DFT results

(10-10) wurtzite zinc sulphide surface, slab thickness = 10.0 Å by PBEsol+D3(BJ) (remark: doubtful: it includes the strain energy of another functional's geometry) => E_surf 0.7 J m⁻²
orthorhombic Na₆AuCuO₄ (space group Cmmm, orthorhombic), neutral V_Na defect (site 2 of 4), supercell of 48 atoms by RPBE => cell spin magnetic moment 0.997 μB, maximum local spin moment 0.123 μB
Sr (strontium), (311) slab, about 8 Å thick, with lead in place of the outermost strontium by rSCAN (remark: doubtful) => work function 2.8 eV
(11-20) rhombohedral ordered AlP₀.₅As₀.₂₅Sb₀.₂₅ surface (space group R3m, rhombohedral), slab thickness = 4.1 Å by LDA (remark: doubtful: it includes the strain energy of another functional's geometry) => E_surf 0.7 J m⁻²
(100) tetragonal ordered AgI₀.₅Br₀.₅ surface (space group P4/nmm, tetragonal), slab thickness = 4.3 Å by HSE06@PBE => E_vac − E_VBM 6.5 eV
(11-20) rhombohedral ordered Mg₀.₅Zn₀.₅O surface (space group R-3m, rhombohedral), slab thickness = 7.5 Å by PBE0@PBE => calculated electronic band gap 3.3 eV; vs measured: Mg0.5Zn0.5O (alloy): band gap = 4.5 eV (film, metastable solid solution)
(11-20) ilmenite-type magnesium metastannate surface (space group R-3, rhombohedral), slab thickness = 5.2 Å by LDA => E_surf 1.6 J m⁻²
orthorhombic ordered Sn₀.₅Ge₀.₂₅Si₀.₂₅O₂ (space group Cmmm, orthorhombic), neutral V_Sn defect, supercell of 24 atoms by GGA-PBEsol (remark: doubtful: the moment doesn't fit the electron count, so bands are partly filled on this k-mesh) => cell spin magnetic moment 2.146 μB, maximum local spin moment 0.624 μB